DFT results

Calculations on a (110) film of ScAg8Zn2 (about 8 Å thick (on the ordered crystal's own axes), with Cu for the outermost Ag) with DFT (PBEsol) yield a mean nearest-neighbour distance of 2.662 Å, a thickness between the outermost atoms of 6.672 Å and a separation between a replacement atom and the closest atom in the rest of the thin film of 2.510 Å. Calculations on AsB10N8P (C222) with hybrid DFT (HSE06) yield a calculated band gap of 0.96 eV. Calculations on a (0 0 1)-oriented surface of BiCuO3 (P21/c) (8.4 Å thick film) with HISS yield a VBM depth below vacuum of 6.83 eV. With DFT (PBEsol), we obtain for neutral Te on the Sn site (Te(Sn)) (site 3 of 3) in CdPb3Sn3Te7 (P1) (28-site supercell, all Δμ = 0 relative to the elemental phases) a defect formation energy of 1.24 eV. Calculations on C substituting for O in NbO (Pm-3m) (1 in 12) with DFT (r2SCAN) yield a substitution energy of 4.20 eV. With PET-MAD-S 1.6 (machine-learned potential), we obtain for AgAuCu4Y6 (I4/mmm) a polycrystalline shear wave velocity of 2.140 km/s and a Debye characteristic temperature from elastic data of 255.4 K. Calculations on a (0 0 1)-oriented surface of S2Se2Y3 (C2/m) (20.4 Å thick film) with BEEF-vdW yield a near-Fermi-level density of states (DOS, window half-width ≈ 0.2 eV) of 0.289 states/eV per atom. With DFT (PBEsol), we obtain for a (1 1 0)-oriented surface of MnTa2W (Fm-3m) (8.8 Å thick film) a work function φ of 4.80 eV. Calculations on a Ti atom occupying a Hf lattice site (Ti(Hf)) in Al5HfIr (P4/mmm) (substituted fraction x = 1/4) with HISS yield a near-Fermi-level density of states (DOS, window half-width ≈ 0.4 eV) of 0.253 states/eV per atom. Calculations on the (110) surface of VPdAu (I4mm) (9.7 Å film) with HSEsol yield a near-Fermi-level density of states (DOS, window half-width ≈ 0.2 eV) of 0.643 states/eV per atom. With DFT (r2SCAN), we obtain for the (100) surface of Rb2PBr5 (I4mm) (7.7 Å film) a VBM depth below vacuum of 6.09 eV. With DFT (r2SCAN), we obtain for a (100) thin film of CdMgO6Zn4 (film thickness ca. 13 Å, Miller indices {001} in the underlying tetragonal lattice, Ni substitution at the outermost Zn positions) a max. atomic spin moment m_s of 1.680 μ_B. Calculations on a Zn atom occupying an Al lattice site (Zn(Al)) (site 2 of 3) in Al3As4Ga (P3m1) (substituted fraction x = 1/12) with DFT-LDA (remark: doubtful: it includes the strain energy of another functional's geometry) yield a substitution energy of 1.16 eV. Calculations on a Ge atom occupying an Al lattice site (Ge(Al)) in copper aluminate (I41/amd) (substituted fraction x = 1/8) with DFT (PBEsol) yield a length of lattice vector a of 5.737 Å, a lattice constant c of 8.110 Å, an average nearest-neighbor distance at the 6-coordinate dopant site of 1.913 Å and a change in cell volume per atom of 1.241 %. Calculations on CuLaPdY (F-43m) with r2SCAN+SOC (remark: doubtful) yield an average electron speed at the Fermi level of 4.293 10⁵ m/s. With DFT (r2SCAN), we obtain for an As atom occupying a C lattice site (As(C)) (site 5 of 8) in C8Si5Zr3 (P3m1) (substituted fraction x = 1/24) a length of lattice vector a of 3.277 Å, a lattice constant c of 22.17 Å, an average nearest-neighbor distance at the 3-coordinate dopant site of 2.356 Å and a change in cell volume per atom of 2.786 %. With r2SCAN+D3(BJ), we obtain for an atomically thin sheet of AsClSe (P3m1) (1-layer-thick film) a formation enthalpy of -0.35 eV per atom. Calculations on neutral Al on the Co site (Al(Co)) in Al4CoRh2 (P4/mmm) (28-site supercell, all Δμ = 0 relative to the elemental phases) with MS1 (remark: doubtful: it includes the strain energy of another functional's geometry) yield a defect formation energy of 1.40 eV. Calculations on BiLa3Te2 (C2/m) with PET-OMAD-S (machine-learned potential) (remark: doubtful: this method may have relaxed the cell to another structure than the given one) yield a G_H of 15.81 GPa and a Young's modulus (Voigt–Reuss–Hill average) of 43.20 GPa. With DFT (r2SCAN), we obtain for CaMg3 (P63/mmc) a length of lattice vector a of 6.853 Å, a lattice constant c of 5.284 Å, a ρ of 1.746 g/cm³, a mean nearest-neighbour distance of 3.270 Å and a shortest interatomic distance of 3.237 Å. Calculations on neutral Au on the In site (Au(In)) in Au4In (C2/m) (30-atom supercell, Au-rich conditions) with DFT (PBEsol) yield a defect formation energy of 0.11 eV. With hybrid DFT (HSE06), we obtain for an In atom occupying a B lattice site (In(B)) in BGa3P4 (Amm2) (substituted fraction x = 1/4) a calculated width of the largest electronic gap close to E_F of 1.845 eV and a calculated E_LUMO − E_HOMO of 1.845 eV. Calculations on a neutral vacant B site (Va(B)) in B2Co3Sr (P6/mmm) (36-site supercell, all Δμ = 0 relative to the elemental phases) with DFT (r2SCAN) yield a defect formation energy of 2.19 eV. With HSEsol+SOC, we obtain for a (1 1 0)-oriented surface of IrRh3 (Pmmm) (8.8 Å thick film) a calculated band gap of 0.00 eV. With DFT (PBEsol), we obtain for a (10-10)-oriented surface of Ca2O3Sr (P-3m1) (9.0 Å thick film) a surface formation energy of 1.90 J/m². With mBEEF, we obtain for a (11-20)-oriented surface of potassium hydrosulfide (R3m) (9.8 Å thick film) a VBM depth below vacuum of 5.27 eV. Calculations on a Sb atom occupying a Se lattice site (Sb(Se)) (site 2 of 2) in Pb8SSe6Te (Cmmm) (substituted fraction x = 1/12) with DFT (PBEsol) yield a substitution energy of 1.75 eV. With HISS+SOC, we obtain for a (10-10)-oriented surface of CaLa2O6Zr (R-3) (6.9 Å thick film) an electron affinity (EA) of 1.60 eV. Calculations on a (10-10)-oriented surface of Hf6NiSe2 (P-62m) (6.3 Å thick film) with hybrid DFT (HSE06) yield a calculated band gap of 0.00 eV. Calculations on Nb3WMo6 (P21/m) with DFT (r2SCAN) yield a formation enthalpy of -0.10 eV per atom. With hybrid DFT (HSE06), we obtain for a neutral vacant O site (Va(O)) in terlinguaite (ClHg2O) (32-site supercell, all Δμ = 0 relative to the elemental phases) a defect formation energy of 1.40 eV. With PET-MAD-S 1.6 (machine-learned potential), we obtain for a Si atom occupying a Ga lattice site (Si(Ga)) (site 1 of 3) in As2Ga3In3Sb4 (Pmm2) (substituted fraction x = 1/6) a substitution energy of 1.06 eV.